monoclinic Ga₅In₃P₇As in Cm, neutral V_{P} (site 4 of 7), 32 atoms per supercell, pure elements as reference
functional: DFT-HSE06
remark: doubtful: it includes the strain energy of another functional's geometry
formation enthalpy: 3.3 eV

Sr2Ni4SiGe in P21/m
functional: DFT-PBEsol
formation energy per atom: -0.5 eV/atom

monoclinic Pt₄Cr in C2/m, neutral V_{Cr}, Cr-rich case, periodic cell with 30 atoms
functional: DFT-r2SCAN
remark: doubtful
formation enthalpy: 2.2 eV

Ag8Al3 in C2/m, (100) surface, 8.8 Å film
functional: EAM (force field)
surface energy σ: 1.1 J/m2

trigonal GaGeTe₃ in P-31m
functional: r2SCAN+D3(BJ)
modulus of rigidity (Hill average): 14.62 GPa
Young's modulus E in the Hill approximation: 37.37 GPa
elastic stiffness constant C11: 86.22 GPa
elastic stiffness constant C12: 32.69 GPa
elastic stiffness constant C13: 8.31 GPa
elastic stiffness constant C33: 28.78 GPa

trigonal RhRb₂F₆ in P-3m1, (11-20) slab, 11.8 Å thick layer
functional: r2SCAN+D3(BJ)
remark: doubtful: it includes the strain energy of another functional's geometry
surface energy σ: 0.4 J/m2

Mg2Cd2S3Se in Amm2
functional: rSCAN
V/N: 25 A^3/atom

tetragonal vanadium(III) oxyfluoride in P4₁2₁2, (0 0 1) slab, 9.1 Å thick layer
functional: PBEsol+DMFT
highest long-lived on-site d-electron moment in the paramagnetic (PM) phase: 1.969 Bohr magnetons
largest instantaneous d-shell moment m_inst: 2.156 Bohr magnetons

monoclinic Sn₃Pt₂MgSr₂ in Cm, (0 1 0) slab, 11.1 Å thick layer
functional: r2SCAN+SOC
remark: doubtful: it includes the strain energy of another functional's geometry
surface energy σ: 1.0 J/m2

rhombohedral AlZn₃Y₄ in R-3m, (10-10) slab, 5.8 Å thick layer
functional: DFT-PBEsol
surface energy σ: 1.3 J/m2

tetragonal Al₅Co₄Mn in P4/mmm, (1 1 0) slab, 8.0 Å thick layer
functional: optPBE-vdW
net magnetization: 0.2 μB/atom

orthorhombic IrLaCa₂ in Pnma, (1 0 0) slab, 7.5 Å thick layer
functional: DFT-r2SCAN
surface energy σ: 0.7 J/m2

orthorhombic CdCu₂SiO₄ in Pmn2₁
functional: SG4
calculated energy gap: 0.0 eV

Mg3PdIn in C2/m
functional: SCAN+rVV10
remark: doubtful: it includes the strain energy of another functional's geometry
formation energy per atom: -0.4 eV/atom

Cu3AsS2Se2 in Fmm2, Sn substituting for As, 1 in 4
functional: r2SCAN+D3(BJ)
substitutional energy: -1.2 eV

BaLaBi in I4/mmm, (100) surface, 9.9 Å film
functional: DFT-PBEsol
vacuum work function: 2.5 eV

Ba2TiRuO6 in Fm-3m
functional: SevenNet-0 (machine-learned potential)
VRH Poisson's ratio: 0.293
polycrystalline longitudinal sound velocity: 6.171 km/s
polycrystalline transverse sound velocity: 3.336 km/s
Debye temperature from elastic wave velocities: 468.6 K

tetragonal La₈GeSe₇ in I4/mmm, S_{Se} (site 2 of 2), 1 in every 14 substituted
functional: HISS
density of states within about 0.4 eV of the Fermi energy: 0.410 states/eV per atom

Sc3ZrSn2N2 in P3m1, Ti substituting for Zr, 1 in 4
functional: BEEF-vdW
density of states within about 0.4 eV of the Fermi energy: 0.416 states/eV per atom

tetragonal Ag₄NaCl₅ in I4/mmm
functional: DFT-r2SCAN
harmonic mean of the directional hole effective masses: 0.815 m_0

cubic In₂Ir in Fm-3m, neutral Inᵢ, Ir-rich case, periodic cell with 24 atoms
functional: r2SCAN-L
remark: doubtful: it includes the strain energy of another functional's geometry
formation enthalpy: 1.8 eV

tetragonal CeTeCl in P4/nmm, (0 0 1) slab, 8.1 Å thick layer
functional: DFT-PBEsol
surface energy σ: 0.4 J/m2

rhombohedral Pd₆Y₂B in R-3m, (10-11) slab, 9.7 Å thick layer
functional: PET-OMat-S (machine-learned potential)
remark: doubtful
surface energy σ: 1.0 J/m2

tetragonal Ni₄Rh in I4/m
functional: DFT-PBEsol
net magnetization: 0.7 μB/atom